Simulation summary

crystal, symmetry, case, method, calculated band gap [eV], measured
Cs6OTe2, P-3m1, at 0.5 GPa, hybrid DFT (HSE06), 2.7, -
Ba3PbO5, P-43m, -, OFR2, 0.7, -
Ba4CdO5, I4/m, -, hybrid DFT (HSE06), 3.5, -
InGaCdO4, R3m, -, hybrid DFT (HSE06), 2.3, -
Mo5Ru3Ni2, Cm, -, BEEF-vdW, 0.0, -
ordered InAs0.875Sb0.125, P-4m2, "+3.6% biaxial strain in (001), no Poisson relaxation", hybrid DFT (HSE06), 0.0, -
HfSn2S6, C2/m, -, HSE06+D3(BJ), 1.6, -
Li2MnCl4, I-42m, +0.8% (001) biaxial strain, DFT (PBEsol), 2.7, -
Nb3S4Se2, P3m1, -, r2SCAN-L, 0.0, -
Hf2PdNi3Al2, P3m1, -1% uniaxial strain along [11-20], vdW-DF2, 0.0, -
FeOCl, P2/c, in the FeOBr lattice, LDA+U, 1.6, unstrained FeOCl (Pmmn): band gap = 1.9 eV
TiNiPt2AlGa, Pmm2, ordered Pmm2 structure with 50% unlike-atom pairs, DFT (PBEsol), 0.0, -
SrAgAl3Ga3, P4mm, -1.5% (100) biaxial strain, N12-SX, 0.0, -
TaCo5Zn4, P4/mmm, in the TaPd5Zn4 lattice, hybrid DFT (HSE06), 0.0, -
SrV2O6, P-31m, -, DFT (r2SCAN), 1.9, -
Ti8Fe6IrPt, I4/mmm, "-3% biaxial strain in (110), no Poisson relaxation", HSE12s, 0.0, -
TaSn2S6, R-3, -, HSE06+D3(BJ), 0.0, -
Pb5HgSe3Te3, P3m1, -, revM11, 4.3, -
CrGaSe3, P2_1/m, ISPIN = 1, TM, 0.0, -
BaIn2, Imma, -, HLE17, 0.0, -
ScOI, P2/c, in the FeOI lattice, PBE0, 3.6, -
V2Pt3, I4/mmm, -, PBEsol+SOC, 0.0, -
La3Pd2O7, I4/mmm, -, DFT (PBEsol), 0.0, -
C2H6N10O2, P-1, -, HSE06+D3, 4.7, -
double perovskite Ca2LaNbO6, -, -, hybrid DFT (HSE06), 4.8, -
KLiCrO4, I-4, -1% (001) biaxial strain, HSE03, 4.3, -
cubic BaFeO3, Pm-3m, uniaxially strained by -1.2% along [111], optPBE-vdW, 0.0, -
SrMgZn2Ga2, P-3m1, in the SrMgAg2Ga2 lattice, hybrid DFT (HSE06), 0.0, -
ZrPdHg2, P4/mmm, -, AM05, 0.0, -
NiCu6Ge, P-6m2, on the lattice of PdCu6Ge, hybrid DFT (HSE06), 0.0, -
ordered Cd0.75Zn0.25S0.25Te0.25Se0.5, Amm2, -, optB88-vdW, 0.0, -
Zr2VTe4, P-1, -, PBEsol+DMFT, 0.0, -